Calculations on Y₂TiNiCu₂Al₃ (Amm2) with HSE yield a density of states within about 0.2 eV of the Fermi energy of 0.613 states/eV per atom. Calculations on AsSeCl (P3m1) (at 1 gigapascals) with r²SCAN+D3(BJ) yield a calculated smallest direct gap of 1.301 eV. With GGA-PBEsol, we obtain for MgCdSSe (Pmm2) (+1.6% biaxial strain in the (010) plane) an average volume per atom of 25.7 Å³/atom. Calculations on GeBiTe₂Se (C2) (ε_biax = +1% in the (001) plane) with rVV10 yield a frequency of the lowest Γ-point optical mode (negative values denote imaginary frequencies) of 19.98 1/cm. With SevenNet-0 (machine-learned potential), we obtain for Mg₂SiSe₄ (Fd3̄m) a frequency of the lowest Γ-point optical mode (negative values denote imaginary frequencies) of 67.53 1/cm. With MACE-MPA-0 (machine-learned potential), we obtain for TaNb₅AsBi₅ (Imm2) a frequency of the lowest Γ-point optical mode (negative values denote imaginary frequencies) of 22.17 1/cm. Calculations on Cs₃RbTeHI (I4mm) with GGA-PBEsol yield a me* of 0.35 m_0. With HSE, we obtain for SrAg₅ (P6/mmm) a frequency of the lowest Γ-point optical mode (negative values denote imaginary frequencies) of 48.62 1/cm. With r²SCAN, we obtain for TaRuAl (Cmcm) a density of states within about 0.2 eV of the Fermi energy of 0.362 states/eV per atom, an orientationally averaged unscreened plasma frequency of 3.734 eV and a bulk resistivity × MFP, directional mean of 18.78 10⁻¹⁶ Ω m². With GGA-PBEsol, we obtain for TiAu₄Al₃ (P4/mmm) a bulk modulus of 148 GPa. With PBEsol+DMFT, we obtain for RuAl2 (Fddd) (at 3 GPa) a largest local d moment surviving at long times in the paramagnet of 0.000 μB and a largest equal-time local magnetic moment of any d shell of 1.399 μB. Calculations on Sr₃BeN₂O (P4/mmm) with PET-OMAD-S (machine-learned potential) (remark: without LO-TO splitting) yield a highest Γ-point phonon frequency of 1206 1/cm. Calculations on Mo₃Ag (P2/m) with PET-OMat-S (machine-learned potential) yield a bulk modulus of 181 GPa. Calculations on Zr₃CoNi₂Ga₃ (P6̄2m) with PET-OMat-S (machine-learned potential) yield a frequency of the lowest Γ-point optical mode (negative values denote imaginary frequencies) of 119.4 1/cm. Calculations on TaRhPtZn (I-4m2) with GGA-PBEsol yield a frequency of the lowest Γ-point optical mode (negative values denote imaginary frequencies) of 132.0 1/cm. With GGA-PBEsol, we obtain for NbAl (P63/mmc) a room-temperature resistivity of 19.9 uOhm cm.